First-principles data

PET-OMAD-S (machine-learned potential) run on Al3InN4 (space group Pmmm) finished: formation enthalpy = -0.85 eV/atom
DFT (LDA) run on NbWCN (space group Cm), (010) slab, 7.3 Å thin film finished: density of electronic states g(E) within roughly 0.2 eV on either side of the Fermi level = 0.542 states/eV per atom
SevenNet-0 (machine-learned potential) run on CuGaS2 (space group P3m1) finished: Hill-averaged shear modulus GH = 21.87 GPa, Young's modulus E in the Hill approximation = 59.02 GPa, stiffness matrix element C11 = 92.56 GPa, stiffness matrix element C12 = 59.63 GPa, stiffness matrix element C13 = 39.67 GPa, stiffness matrix element C33 = 124.2 GPa
DFT-PBEsol run on Ni2Zn2SbAs (space group P4mm) finished: length of lattice vector a = 3.569 Å, c = 6.869 Å
PBE+rVV10L run on TiSi (space group Cmmm), (010) surface, 8.3 Å film finished: density of electronic states g(E) within roughly 0.2 eV on either side of the Fermi level = 0.839 states/eV per atom
DFT-PBE run on Cs2LiCl3 (space group Cmcm), (110) slab, 4.2 Å thin film finished: CBM depth below vacuum = 1.41 eV
hybrid DFT (HSE06) run on YScB2O6 (space group R-3) finished: calculated width of the largest electronic gap close to EF = 6.561 eV, calculated electronic gap between occupied and empty levels = 6.561 eV
PBE+D3(BJ) run on NbWMo2S8 (space group Pmm2) (remark: doubtful) finished: density of electronic states g(E) within roughly 0.4 eV on either side of the Fermi level = 0.232 states/eV per atom